## LaTiNO₂ (I2₁2₁2₁, #24)
DFT-PBEsol results
conduction-band effective mass: 1.09 mₑ

## Ti₂CuAl (Cmmm, #65), +3.6% uniaxial strain along [100], other dimensions held
DFT (r2SCAN) results
mean nearest-neighbour distance: 2.788 Å
minimum first-shell distance around Ti: 2.788 Å
maximum first-shell bond length around titanium: 2.894 Å

## TiCoGa₅ (P4/mmm, #123)
DFT (LDA) results
electronic density of states near the Fermi level (within about 0.2 eV): 0.427 states/eV per atom

## PtNiCu₃ (P3m1, #156)
DFT-PBEsol results
density: 11.22 g cm⁻³
mean nearest-neighbour distance: 2.396 Å
lattice parameter along the a axis: 3.936 Å
c-axis length: 4.904 Å
average Cu-site bond length (first coordination sphere): 2.543 Å

## Na₃YCl₆ (sodium yttrium chloride) (R-3, #148)
PBE0@PBE results
theoretical VBM–CBM gap: 7.76 eV

## Y₂Sc₅GaN₈ (P4/mmm, #123)
DFT (r2SCAN) results
ΘD (elastic): 757.1 K

## GaSn₃ (Fm-3m, #225), at 6 GPa
TPSS results
remark: doubtful
electronic density of states near the Fermi level (within about 0.2 eV): 0.575 states/eV per atom
average Fermi velocity: 11.25 10⁵ m/s

## Zr₃V₂CN₄ (R-3m, #166), on the lattice of Ti3V2CN4
DFT (LDA) results
mean nearest-neighbour distance: 2.053 Å
average nearest-neighbor distance at the 6-coordinate Zr site: 2.127 Å

## TiC (titanium carbide) (P-6m2, #187)
revPBE results
electronic density of states near the Fermi level (within about 0.2 eV): 0.205 states/eV per atom
average Fermi velocity: 2.691 10⁵ m/s

## theta-alumina, +1.5% biaxial strain in the (001) plane
DFT-PBE results
theoretical VBM–CBM gap: 4.27 eV
expt.: unstrained Al2O3 (θ, C2/m): band gap = 7.4 eV

## BaSrNb₂O₆ (P4/mmm, #123)
rSCAN results
remark: doubtful
electronic density of states near the Fermi level (within about 0.2 eV): 0.262 states/eV per atom

## CoNi3Cu2Sn2 (Pm), +2.4% biaxial strain in the (010) plane, other dimensions held
DFT-PBEsol results
electronic density of states near the Fermi level (within about 0.2 eV): 0.767 states/eV per atom
spin polarisation in the vicinity of the Fermi level: -20.06 %
strain energy Es: 15.64 meV atom⁻¹
average in-plane stress (tensile positive): 7.721 GPa